Computed values

- Zn2In2O5 in R3m, P incorporated on the O sublattice (P_O) (site 5 of 5), 1 out of 20: AM05 calculated gap between filled and empty levels 0.000 eV
- Tl2HgSiTe4 in I-42m, neutral H interstitial (H_i), 32 atoms per supercell: PBEsol calculated gap between filled and empty levels 0.000 eV
- BiSb3Se4Te2 in Cm: LDA calculated gap between filled and empty levels 0.178 eV
- 3R-LaCuO2, Eu incorporated on the La sublattice (Eu_La), 12.5% Eu-doped: HSE06 calculated gap between filled and empty levels 2.375 eV, net spin moment of the cell 6 μB, largest spin moment on one atom 5.999 μB
- Ag6SiSO8 in I4_1/amd, Na incorporated on the Ag sublattice (Na_Ag) (5-fold site), 1 out of 12: HISS calculated gap between filled and empty levels 2.015 eV
- GeSi3C3Sn in C2, neutral C vacancy defect (Vac_C) (site 4 of 4), 32 atoms per supercell: r²SCAN+SOC calculated gap between filled and empty levels 0.164 eV
- In2PAs in Pm, neutral In antisite on the P site (In_P) (site 2 of 3), 24 atoms per supercell: r2SCAN calculated gap between filled and empty levels 0.000 eV
- ZnTe in F-43m, Mo substituting for Zn, 1 in 16: HISS calculated gap between filled and empty levels 2.189 eV
- CdGa2SnAs4 in I-42m, Pb incorporated on the Sn sublattice (Pb_Sn), 1 out of 5: r2SCAN calculated gap between filled and empty levels 0.121 eV
- In3GaP2Sb2 in P3m1, Sn substituting for In (next to 3 P and 1 Sb), 16.7% Sn: PBEsol calculated gap between filled and empty levels 0.000 eV
- Ba2H3Br in P-3m1, O substituting for H (12-fold site), 8.33% O: DD-RSH-CAM calculated gap between filled and empty levels 0.000 eV
- Sn3Ge3Si2 in Pm: HSE06 calculated gap between filled and empty levels 0.121 eV
- NaScBi2O6 in R3, neutral Sc antisite on the Bi site (Sc_Bi) (site 2 of 2), 30 atoms per supercell: r²SCAN+D3(BJ) calculated gap between filled and empty levels 1.343 eV
- Ag4InBi in F-43m: HSE06 calculated gap between filled and empty levels 0.000 eV
- Pb2SeTe in P4/nmm, neutral Te vacancy, 32-atom cell: WC calculated gap between filled and empty levels 0.000 eV
- CBTSe (BaCu2SnSe4) in Ama2, vanadium incorporated on the Sn sublattice, 1 out of 4: HISS calculated gap between filled and empty levels 1.337 eV, net spin moment of the cell 1 μB, largest spin moment on one atom 1.394 μB